| formula | space group | functional | remark | result |
|---|---|---|---|---|
| InCu2SbO6 | R3 | r2SCAN meta-GGA | - | density 6.831 g/cm^3; average nearest-neighbor distance ⟨dNN⟩ 2.018 angstrom; unit-cell edge length a 5.233 angstrom; unit-cell parameter c 14.14 angstrom; average Cu-site bond length (6 nearest neighbors) 2.097 angstrom |
| SnAg2Ca | Fm-3m | r2SCAN meta-GGA | - | density 7.236 g/cm^3; average nearest-neighbor distance ⟨dNN⟩ 3.033 angstrom; unit-cell edge length a 7.005 angstrom; average Ag-site bond length (10 nearest neighbors) 3.127 angstrom |
| Zn2Pb4S3Se3 | P3m1 | DFT (PBEsol) | - | density 6.091 g/cm^3; average nearest-neighbor distance ⟨dNN⟩ 2.596 angstrom; unit-cell edge length a 4.000 angstrom; unit-cell parameter c 25.43 angstrom; average Pb-site bond length (4 nearest neighbors) 2.894 angstrom |
| TaYN2O | Pmc2_1 | HSE06 hybrid DFT | - | density 8.316 g/cm^3; average nearest-neighbor distance ⟨dNN⟩ 2.024 angstrom; unit-cell edge length a 3.948 angstrom; unit cell dimension b 5.556 angstrom; unit-cell parameter c 5.714 angstrom; average Y-site bond length (6 nearest neighbors) 2.444 angstrom |
| GaBAl4N6 | Cm | r2SCAN meta-GGA | - | density 3.871 g/cm^3; average nearest-neighbor distance ⟨dNN⟩ 1.765 angstrom; unit-cell edge length a 5.224 angstrom; unit cell dimension b 9.083 angstrom; unit-cell parameter c 5.210 angstrom; angle β between the conventional lattice vectors a and c 109.0 ° |
| MoRh2 | P63/mmc | r2SCAN meta-GGA | - | density 11.51 g/cm^3; average nearest-neighbor distance ⟨dNN⟩ 2.561 angstrom; unit-cell edge length a 4.320 angstrom; unit-cell parameter c 5.389 angstrom; average Mo-site bond length (11 nearest neighbors) 2.716 angstrom |
| Mn3Sn2Al | Cmmm | r2SCAN meta-GGA | not the ground state | density 6.813 g/cm^3; average nearest-neighbor distance ⟨dNN⟩ 2.835 angstrom; unit-cell edge length a 4.129 angstrom; unit cell dimension b 12.50 angstrom; unit-cell parameter c 4.055 angstrom; average Sn-site bond length (12 nearest neighbors) 2.936 angstrom |
| CuAl4InO8 | R3m | HSE06 hybrid DFT | - | density 4.929 g/cm^3; average nearest-neighbor distance ⟨dNN⟩ 1.879 angstrom; unit-cell edge length a 5.714 angstrom; unit-cell parameter c 14.81 angstrom; average In-site bond length (6 nearest neighbors) 2.119 angstrom |
| InTaO4 (indium tantalate) | Cmmm | DFT (PBEsol) | - | density 8.039 g/cm^3; average nearest-neighbor distance ⟨dNN⟩ 2.006 angstrom; unit-cell edge length a 6.769 angstrom; unit cell dimension b 6.995 angstrom; unit-cell parameter c 3.139 angstrom; average In-site bond length (6 nearest neighbors) 2.156 angstrom |
| AuPSe2 | P1 | r²SCAN+D3(BJ) | - | density 6.773 g/cm^3; average nearest-neighbor distance ⟨dNN⟩ 2.221 angstrom; average distance between each Se atom and its closest neighbour 2.197 angstrom |
| Al3Ag2LiO6 | C2/m | r2SCAN meta-GGA | - | density 5.203 g/cm^3; average nearest-neighbor distance ⟨dNN⟩ 1.934 angstrom; unit-cell edge length a 4.974 angstrom; unit cell dimension b 8.616 angstrom; unit-cell parameter c 6.180 angstrom; angle β between the conventional lattice vectors a and c 105.6 ° |
| Cu4ZrHfMg2 | P4/mmm | r2SCAN meta-GGA | - | density 7.517 g/cm^3; average nearest-neighbor distance ⟨dNN⟩ 2.730 angstrom; unit-cell edge length a 4.470 angstrom; unit-cell parameter c 6.330 angstrom; average Cu-site bond length (8 nearest neighbors) 2.739 angstrom |
| InAuCu2 | P4/mmm | r2SCAN meta-GGA | - | density 11.89 g/cm^3; average nearest-neighbor distance ⟨dNN⟩ 2.738 angstrom; unit-cell edge length a 4.126 angstrom; unit-cell parameter c 3.600 angstrom; average Cu-site bond length (12 nearest neighbors) 2.798 angstrom |
| PbMgPAs | I2_12_12_1 | r2SCAN meta-GGA | - | density 5.040 g/cm^3; average nearest-neighbor distance ⟨dNN⟩ 2.588 angstrom; unit-cell edge length a 6.008 angstrom; unit cell dimension b 6.103 angstrom; unit-cell parameter c 12.13 angstrom; average Pb-site bond length (4 nearest neighbors) 2.667 angstrom |
| AlB3As2P2 | Fmm2 | HSE06 hybrid DFT | - | density 3.848 g/cm^3; average nearest-neighbor distance ⟨dNN⟩ 2.061 angstrom; unit-cell edge length a 6.899 angstrom; unit cell dimension b 6.959 angstrom; unit-cell parameter c 9.749 angstrom; mean nearest-neighbour (NN) distance of boron for a coordination number of 4 2.062 angstrom |
| Pt5Mn | Cmmm | r2SCAN meta-GGA | - | density 18.89 g/cm^3; average nearest-neighbor distance ⟨dNN⟩ 2.740 angstrom; unit-cell edge length a 3.905 angstrom; unit cell dimension b 11.84 angstrom; unit-cell parameter c 3.918 angstrom; average Pt-site bond length (12 nearest neighbors) 2.778 angstrom |